Calculated properties

harmonic transition-state theory on rev-vdW-DF2 predicts that the reaction Mo(acac)* → Mo* + acac* on Mo(110) (acac: acetylacetonate) (remark: this method missed its lab check on barriers; the barrier may be far too high, as the path may not begin at the reactant's lowest pose) has a log10 of the forward rate constant in s⁻¹ at 200 °C of 6.4, a log10 of the forward rate constant in s⁻¹ at 300 °C of 7.5, a log10 of the forward rate constant in s⁻¹ at 400 °C of 8.2 and a log10 of the reverse rate constant in s⁻¹ at 300 °C, per site at unit coverages of 5.9.
harmonic transition-state theory on RPBE//rev-vdW-DF2 predicts that the reaction Ru(chd)(CO)3* → Ru(CO)3* + chd* on Ru(0001) (chd: 1,3-cyclohexadiene) (remark: only an estimate, as no saddle converged) has a log10 of the forward rate constant in s⁻¹ at 200 °C of -6.7, a log10 of the forward rate constant in s⁻¹ at 300 °C of -3.1, a log10 of the forward rate constant in s⁻¹ at 400 °C of -0.6, a log10 of the reverse rate constant in s⁻¹ at 300 °C, per site at unit coverages of -7.7 and a log10 of the reactive sticking probability at 300 °C of -13.3.
harmonic transition-state theory on optB88-vdW//rev-vdW-DF2 gives the reaction SiHF2* → SiF2* + H* on Ir(111) (remark: the same calculation in rev-vdW-DF2 missed its lab check on barriers; the saddle is mainly another motion than the bond's breaking) a log10 of the forward rate constant in s⁻¹ at 200 °C of 11.5, a log10 of the forward rate constant in s⁻¹ at 300 °C of 11.6, a log10 of the forward rate constant in s⁻¹ at 400 °C of 11.7 and a log10 of the reverse rate constant in s⁻¹ at 300 °C, per site at unit coverages of 3.7.
harmonic transition-state theory on optB88-vdW//rev-vdW-DF2 gives the surface step CHCHCHCHCO* + O* → CCHCHCHCO* + OH* on the (111) face of rhodium (remark: the same calculation in rev-vdW-DF2 missed its lab check on barriers) a log10 of the forward rate constant in s⁻¹ at 200 °C, per site at unit coverages of -1.7, a log10 of the forward rate constant in s⁻¹ at 300 °C, per site at unit coverages of 1.0, a log10 of the forward rate constant in s⁻¹ at 400 °C, per site at unit coverages of 2.8 and a log10 of the reverse rate constant in s⁻¹ at 300 °C, per site at unit coverages of 3.4.
harmonic transition-state theory on r²SCAN+rVV10//rev-vdW-DF2 predicts that splitting of chemisorbed TaI₂ into adsorbed TaI and an iodine adatom on Al-terminated Al₃Ta(110) (remark: the same calculation in rev-vdW-DF2 missed its lab check on barriers) has a log10 of the forward rate constant in s⁻¹ at 200 °C of 4.3, a log10 of the forward rate constant in s⁻¹ at 300 °C of 5.6, a log10 of the forward rate constant in s⁻¹ at 400 °C of 6.6 and a log10 of the reverse rate constant in s⁻¹ at 300 °C, per site at unit coverages of 10.7.
harmonic transition-state theory on RPBE//rev-vdW-DF2 predicts that the reaction Ti(cyclo[CCHCHCHCH])(N(CH3)2)3* → Ti(N(CH3)2)3* + cyclo[CCHCHCHCH]* on Si-terminated C49-TiSi2(021) (axes a < c < b) has a log10 of the forward rate constant in s⁻¹ at 200 °C of 3.1, a log10 of the forward rate constant in s⁻¹ at 300 °C of 4.9, a log10 of the forward rate constant in s⁻¹ at 400 °C of 6.2 and a log10 of the reverse rate constant in s⁻¹ at 300 °C, per site at unit coverages of 2.6.
harmonic transition-state theory on RPBE//rev-vdW-DF2 predicts that splitting of chemisorbed AlHF into adsorbed AlH and a fluorine adatom on Al-terminated RuAl(100) has a log10 of the forward rate constant in s⁻¹ at 200 °C of 7.4, a log10 of the forward rate constant in s⁻¹ at 300 °C of 8.4, a log10 of the forward rate constant in s⁻¹ at 400 °C of 9.1 and a log10 of the reverse rate constant in s⁻¹ at 300 °C, per site at unit coverages of 8.8.